| compound | symmetry | functional | result |
|---|---|---|---|
| monoclinic BaHfO$_7$Si$_2$ | C2 | DFT (r2SCAN) | average QTAIM charge of Ba 1.62 e; average QTAIM charge of Hf 2.79 e; average QTAIM charge of Si 3.32 e; average QTAIM charge of O -1.58 e |
| ScZr2Sb2 | P4/mbm | DFT (r2SCAN) | DOS at E<sub>F</sub> with SOC 0.52 per eV per atom |
| C<sub>18</sub>H<sub>8</sub>B<sub>2</sub>N<sub>4</sub>S<sub>4</sub> | P-1, triclinic | r²SCAN+rVV10 | number of electrons in occupied 2p states per N atom 3.4; centroid of the occupied N 2p PDOS (E<sub>VBM</sub> = 0) -3.92 eV; number of electrons in occupied 3p states per S atom 4.0; centroid of the occupied S 3p PDOS (E<sub>VBM</sub> = 0) -2.97 eV |
| SbO<sub>2</sub>H<sub>5</sub>Cl<sub>6</sub> | C2/c, monoclinic | r²SCAN+rVV10 | incompressibility 13 GPa |